Computed values

rev-vdW-DF2 gives the reaction Ni(tmeda)Cl2(g) + 5/3 Al(CH3)3(g) → NiAl(s) + 2/3 AlCl3(g) + tmeda(g) + 5/2 C2H4(g) + 5/2 H2(g) (tmeda: tetramethylethylenediamine) (remark: this method missed its lab check, putting depositions too far uphill) an electronic reaction energy of -0.13 eV, a reaction free energy with each gas at 1 bar (200 °C) of -2.85 eV, a reaction free energy with each gas at 1 bar (300 °C) of -3.30 eV and a reaction free energy with each gas at 1 bar (400 °C) of -3.76 eV.
HSE06 on r²SCAN geometries predicts that an In atom (bonded to 6 O; 3.80 Å from the defect) at an O vacancy holding one H (charge +1; as H on metal; the missing O was bonded to 3 Ga; nearest metals Ga at 1.6 Å, Ga at 2.8 Å, Ga at 2.9 Å, In at 3.1 Å and Ga at 3.5 Å) in a-InGaO (In:Ga = 1:2) (remark: such values missed their lab check, which had only other elements; a learned potential made the glass; the sign means little, as η is near 1) has a quadrupole coupling C_Q of ¹¹⁵In of -156 MHz.
rev-vdW-DF2 gives C2H5* → CH3* + CH2* on Ir(100) (remark: not checked against measurements) a reaction energy (each species adsorbed separately) of -0.20 eV.
HSE06 ΔSCF on r²SCAN+rVV10 geometries gives a Cl atom (in ClH2Si; bonded to Si, and to La of the surface) of reacted SiH2Cl2 (split into ClH2Si (on La and O) and Cl (on La)) on bare hexagonal La2O3(0001) surface (coverage 0.83 × 10¹⁴ cm⁻²) (remark: its lab check passed, but had no case like this; other products may be lower; a little less sure, as it converged slowly) a core-level Cl 2p3/2 binding energy (from the vacuum level of the adsorbate-free surface, calibrated to one measured line) of 204.39 eV.